DFT results

- (101) face of alpha-cristobalite SiO2 carrying 4.9 hydroxyls per square nanometre as single silanols, surface O atom (bonded to H and Si, and to Ru of the adsorbate; level with the adsorbate-free surface's top heavy atom) beside the adsorbed product of the step O-Ru(C5H5)(CO)2* + H2O → O-Ru(OH)(CO)2* + CpH (earlier: RuCpEt(CO)2 binds at O-H and loses Et as C2H6), coverage 0.61 per nm²: r2SCAN ΔSCF on r2SCAN+rVV10 geometries (remark: its lab check passed, but had no case like this; the product may have lower forms) O 1s core-level binding energy (CLBE, from the surface's pre-adsorption vacuum level, aligned to one measured peak) 539.55 eV, O 1s core-level shift with respect to the substrate line 1.57 eV, initial-state part of BE(O 1s) − BE(substrate O 1s) 1.50 eV, final-state relaxation term in BE(O 1s) − BE(substrate O 1s) 0.07 eV